Computed values

reaction Ru(CH3)Cp(CO)2* + O* → Ru(cyclo[CCHCHCHCH])(CH3)(CO)2* + OH* on Ru(0001) / harmonic transition-state theory on r2SCAN+rVV10//rev-vdW-DF2 (remark: the same calculation in rev-vdW-DF2 missed its lab check on barriers; a ligand is bound by another atom than usual; an adsorbate's ring lies on the surface, and has nearly left its metal) / log10 of the backward rate constant in s⁻¹ (300 °C, per site at unit coverages) -5.7
surface reaction Al(CH$_3$)$_3$* → Al(CH$_3$)$_2$* + CH$_3$* over Al-terminated θ-CuAl$_2$(001) pre-covered by 2.2 adsorbed dmap per square nanometre, 1.83 nm² cell, dmap: 1-dimethylamino-2-propoxide / harmonic transition-state theory on RPBE//rev-vdW-DF2 (remark: the surface itself rearranges; the layer rearranges into a higher form than its reference, and a lower one may exist; getting through the layer probably has a higher barrier) / log10 of the backward rate constant in s⁻¹ (300 °C, per site at unit coverages) 12.1
reaction HCOOH* → HCO* + OH* on Ir(111) precovered with 1.9 hfac per nm², 1.61 nm² cell, hfac: hexafluoroacetylacetonate / harmonic transition-state theory on rev-vdW-DF2 (remark: this method missed its lab check on clean surfaces' barriers; the layer rearranges into a higher form than its reference, and a lower one may exist) / log10 of the backward rate constant in s⁻¹ (300 °C, per site at unit coverages) 9.2
Si$_3$H$_8$* dissociating to SiH$_3$SiHSiH$_3$* + H* on Co/Si-terminated CoSi(100) at 1.3 iPr-amd/nm², 1.56 nm² cell, iPr-amd: N,N'-diisopropylacetamidinate / harmonic transition-state theory on r2SCAN+rVV10//rev-vdW-DF2 (remark: the same calculation in rev-vdW-DF2 missed its lab check on clean surfaces' barriers; the slab's lower magnetic state isn't used) / log10 of the backward rate constant in s⁻¹ (300 °C, per site at unit coverages) 12.7 / log10 of the reaction probability per collision from the gas (300 °C, if the layer doesn't block it) 0.0
reaction SiBr* + H* → HBr* + Si* on Si/Ti-terminated C54-TiSi2(131) (axes a < b < c) / harmonic transition-state theory on rev-vdW-DF2 (remark: this method missed its lab check on barriers; the saddle is mainly another motion than the bond's breaking) / log10 of the backward rate constant in s⁻¹ (300 °C, per site at unit coverages) 12.5
the reaction SiH2Cl2* → SiHCl2* + H* on Si-terminated CoSi2(111) precovered with 5.4 Co per nm², 1.12 nm² cell / harmonic transition-state theory on optB88-vdW//rev-vdW-DF2 (remark: the same calculation in rev-vdW-DF2 missed its lab check on clean surfaces' barriers) / log10 of the backward rate constant in s⁻¹ (300 °C, per site at unit coverages) 13.1 / log10 of the reaction probability per collision from the gas (300 °C) 0.0
decomposition of HI* to H* and I* on the (10$\bar{1}$2) surface of NbSi$_2$, Si-terminated and precovered with 9.8 Si per nm², periodic surface cell of 1.53 square nanometres / harmonic transition-state theory on RPBE//rev-vdW-DF2 (remark: no saddle, as the path falls straight to the products) / log10 of the backward rate constant in s⁻¹ (300 °C, per site at unit coverages) 1.3 / log10 of the reaction probability per collision from the gas (300 °C) -3.1
the reaction RhCp(CO)2* → Rh(CO)2* + (Cp)* on Rh(111) / harmonic transition-state theory on r2SCAN+rVV10//rev-vdW-DF2 (remark: the same calculation in rev-vdW-DF2 missed its lab check on barriers; a ligand is bound by another atom than usual; it probably has a faster way to split; DFT didn't follow the whole path; the slab's lower magnetic state isn't used) / log10 of the backward rate constant in s⁻¹ (300 °C, per site at unit coverages) 0.9
N$_2$H$_4$* → 2 NH$_2$* step on Mo(110) bearing an adlayer of 12.5 CO/nm², periodic surface cell of 1.12 square nanometres / harmonic transition-state theory on RPBE//rev-vdW-DF2 / log10 of the backward rate constant in s⁻¹ (300 °C, per site at unit coverages) -6.5
Langmuir–Hinshelwood step SiH$_4$* + I* → SiH$_3$* + HI* on I-precovered (5.9 I per nm²), Si-terminated Mo$_3$Si(110), periodic surface cell of 1.35 square nanometres / harmonic transition-state theory on RPBE//rev-vdW-DF2 (remark: an adsorbed state may be short-lived) / log10 of the backward rate constant in s⁻¹ (300 °C, per site at unit coverages) 0.0
reaction Si3H8* → SiH3SiH2* + SiH3* on Ru/Si-terminated CsCl-type RuSi(110) precovered with 7.2 Cl per nm², periodic surface cell of 0.97 square nanometres / harmonic transition-state theory on rev-vdW-DF2 (remark: this method missed its lab check on clean surfaces' barriers; the surface itself rearranges; an adsorbate has partly split; the layer rearranges into a higher form than its reference, and a lower one may exist; only an estimate, as no saddle converged) / log10 of the backward rate constant in s⁻¹ (300 °C, per site at unit coverages) 7.7
elementary step AlH(CH$_3$)$_2$* ⟶ AlH(CH$_3$)* + CH$_3$* on RuAl(100) (Al termination) precovered with 11.2 CO/nm², periodic surface cell of 1.07 square nanometres / harmonic transition-state theory on RPBE//rev-vdW-DF2 (remark: the layer rearranges into a higher form than its reference, and a lower one may exist; an adsorbed state may be short-lived; the barrier may be too low, as DFT didn't follow the whole path) / log10 of the backward rate constant in s⁻¹ (300 °C, per site at unit coverages) 7.4
SiH$_2$I$_2$* dissociating to SiHI$_2$* + H* on Ni/Si-terminated NiSi(111) at 1.3 iPr-amd/nm², 1.54 nm² cell, iPr-amd: N,N'-diisopropylacetamidinate / harmonic transition-state theory on r2SCAN+rVV10//rev-vdW-DF2 (remark: the same calculation in rev-vdW-DF2 missed its lab check on clean surfaces' barriers) / log10 of the backward rate constant in s⁻¹ (300 °C, per site at unit coverages) 0.5
cleavage of SiH$_3$Cl* into SiH$_3$* + Cl* on a δ-Ni$_2$Si(100) slab (cell axes b < a < c) terminated by Ni and pre-covered by 13.4 Si per nm², periodic surface cell of 1.05 square nanometres / harmonic transition-state theory on optB88-vdW//rev-vdW-DF2 (remark: the same calculation in rev-vdW-DF2 missed its lab check on clean surfaces' barriers; the surface itself rearranges) / log10 of the backward rate constant in s⁻¹ (300 °C, per site at unit coverages) -3.4
the reaction Si3H8* → SiH3SiHSiH3* + H* on Si-terminated MnP-type RhSi(011) (axes b < a < c) precovered with 4.4 PF3 per nm², 1.58 nm² cell / harmonic transition-state theory on rev-vdW-DF2 (remark: this method missed its lab check on clean surfaces' barriers; an adsorbed state may be short-lived) / log10 of the backward rate constant in s⁻¹ (300 °C, per site at unit coverages) 9.7
cyclo[CH(CH$_2$CH$_3$)CH$_2$CH$_2$CH$_2$CH$_2$]* -> cyclo[C(CH$_2$CH$_3$)CH$_2$CH$_2$CH$_2$CH$_2$]* + H* on Al-terminated NiAl(100) / harmonic transition-state theory on RPBE//rev-vdW-DF2 (remark: further bonds break past the saddle) / log10 of the backward rate constant in s⁻¹ (300 °C, per site at unit coverages) 2.5 / log10 of the reaction probability per collision from the gas (300 °C) -16.1
MoI$_4$* dissociation to MoI$_3$* and I* on the Mo/N termination of β-Mo$_2$N(001) / harmonic transition-state theory on optB88-vdW//rev-vdW-DF2 (remark: the same calculation in rev-vdW-DF2 missed its lab check on barriers; the program warned about an electronic state; it probably has a faster way to split; no saddle, as the path falls straight to the products; a reactant or product has no intact minimum; further bonds break past the saddle) / log10 of the backward rate constant in s⁻¹ (300 °C, per site at unit coverages) 10.9
Hf(NH$_3$)Br* dissociation to Hf(NH$_3$)* + Br* on the HfN(100) surface exposing both Hf and N / harmonic transition-state theory on r2SCAN+rVV10//rev-vdW-DF2 (remark: the same calculation in rev-vdW-DF2 missed its lab check on barriers; a lower minimum than the products' lies just after the saddle) / log10 of the backward rate constant in s⁻¹ (300 °C, per site at unit coverages) 12.0